DFT results

Formula	Symmetry	System	Theory	Remark	Result
Na<sub>3</sub>VS<sub>3</sub>Se	R3m	-	HSE	-	computed band gap 2.94 eV
Ta<sub>2</sub>PdSi<sub>2</sub>	Immm	-	PET-OMat-S (machine-learned potential)	-	shear modulus (Hill average) 84.44 GPa; Young's modulus (Hill average) 221.1 GPa; Poisson's ratio (Hill average) 0.309; longitudinal speed of sound in a polycrystal 5.191 km/s; transverse speed of sound in a polycrystal 2.729 km/s; elastic Debye temperature 365.5 K
Sn<sub>2</sub>Ge<sub>7</sub>Si<sub>3</sub>	P3m1	[1-100]–[11-20] shear strain: +3%	PET-OMat-S (machine-learned potential)	without LO-TO splitting	highest zone-center phonon 429 cm⁻¹
InAl3N4	R3m	-	GGA-PBEsol	-	volume 11.6 Å³ per atom
Zr<sub>2</sub>Mo	P-3m1	-	GGA-PBEsol	-	density 8.013 g/cm³; mean distance to the nearest neighbour 2.856 Å; lattice constant a 4.695 Å; lattice constant c 6.046 Å; mean distance from the Zr site to its 8 nearest neighbours 2.939 Å
HfTi2C2N	P3m1	-	optB86b-vdW	-	density of states within about 0.2 eV of the Fermi level 0.224 states/eV per atom
MgScCu<sub>2</sub>Ga<sub>2</sub>	P-3m1	-	r²SCAN+D3(BJ)-ATM+SOC	-	formation energy -0.39 eV per atom
Zr<sub>2</sub>TiAg	P4<sub>2</sub>/mmc	-	HSE	-	computed band gap 0.00 eV